Calculated properties

* AcNbO4 (Pnma, No. 62): r2SCAN+rVV10 formation energy -3.5 eV/atom
* B2O4V (C2/c, No. 15): r2SCAN+U formation energy -2.5 eV/atom
* C9FSi9 (P-3m1, No. 164): r2SCAN+rVV10 formation energy -0.5 eV/atom
* Hf2Cd2N (P-3m1): r²SCAN formation energy -0.8 eV/atom
* BaGeIn2N4 (I-42m, No. 121): r2SCAN+rVV10 formation energy -0.3 eV/atom
* Li4TaNb3O12 (R3): HSE formation energy -2.7 eV/atom
* BMoO3 (R-3c, No. 167): r2SCAN+U formation energy -2.4 eV/atom
* Sc2Hf2GaC3 (R-3m): r²SCAN formation energy -0.9 eV/atom
* BaCuTe3Y (Cmcm, No. 63): r²SCAN formation energy -1.5 eV/atom
* Hf2N23Y19 (P4/mmm, No. 123): r²SCAN formation energy -1.9 eV/atom
* Ba2Bi2La2Sb (R-3m, No. 166): r2SCAN+rVV10 formation energy -1.1 eV/atom
* F18Ga3K4Li3Tl2 (R-3m, No. 166): r²SCAN formation energy -2.9 eV/atom